Task: estimate the one-shot HSE06 on r²SCAN+rVV10 orbitals and geometries result for an isolated slab with 8 metal-atom layers built from bulk P42/nmc ZrO2 in the (112) orientation (each surface loses 1 O per 37 Å² cell and gains 2 Cl per O lost, hkl referred to a 3.6 × 3.6 × 5.2 Å cell) (remark: not checked against measurements; it may have no barrier to the lower form; only metastable; the k-mesh can miss a band edge).
Answer: ionisation potential averaged over the two faces 8.96 eV, electron affinity E_vac − EC (avg. of both sides) 3.92 eV and theoretical bandgap (counting any surface states) 5.04 eV